DFT results

CsBeAlTe2Se (space group C2221) by r2SCAN+rVV10 -> K0 16 GPa
β-silicon triboride by DFT-r2SCAN -> ρ_calc 2.47 g/cm³, energy above the convex hull of competing phases -44 meV/atom, E_coh 5.83 eV per atom [experiment: density = 2.52 g/cm³ (orthorhombic)]
LiIr3O6 (space group No. 58) by DFT-r2SCAN -> ρ_calc 11.20 g/cm³, energy above the convex hull of competing phases 121 meV/atom, E_coh 4.99 eV per atom, electronic DOS g(EF) 0.53 per eV per atom
KBaScWO6 (space group No. 131) by DFT-r2SCAN -> theoretical energy gap 2.66 eV
CoTe3 (space group No. 58) by DFT-r2SCAN -> K0 59 GPa
(110) MnFeCo surface (space group No. 11) by DFT-r2SCAN -> work function Φ 3.80 eV
InAs2O6 (space group No. 173) by DFT-HSE06 -> theoretical smallest direct gap 4.10 eV, theoretical SOC-corrected band gap 4.03 eV, ρ_calc 4.50 g/cm³, energy above the convex hull of competing phases -20 meV/atom
CsCuHfTe3 (space group No. 63) by DFT-r2SCAN -> enthalpy of formation -0.93 eV per atom
(001) W4Ni2Rh3Ir7 surface (space group No. 115), non-spin-polarized by DFT-r2SCAN -> E_surf 3.02 J/m^2
LiBaMgGaSiN4 (space group No. 82), site: Ba1 by r2SCAN+U, at the ground state's structure -> estimated energy of the trivalent cerium 5d state below the bottom of the conduction band 0.86 eV
(110) Sr3(SO4)F4 surface (space group No. 51) by DFT-r2SCAN -> E_surf 0.48 J/m^2
Ba7CuBi2 (space group No. 36) by r2SCAN+rVV10 -> ρ_calc 5.19 g/cm³, E_coh 3.05 eV per atom, electronic DOS g(EF) 0.55 per eV per atom
Ba3SiO4(O2) (space group No. 15) by DFT-HSE06 -> theoretical smallest direct gap 5.53 eV, theoretical SOC-corrected band gap 5.51 eV
ordered CdTe0.5Se0.5 (space group No. 115) by DFT-HSE06 -> net magnetic moment μ 0.00 μB per atom
AuZnGa (space group No. 216) by DFT-r2SCAN -> K0 98 GPa
Ga5V4O16(PO4)·H2O (space group P1) by DFT-r2SCAN -> position of the hole polaron level relative to the valence band edge 2.96 eV, self-trapped hole (STH) binding energy 1.55 eV, STH level depth on oxygen 2.96 eV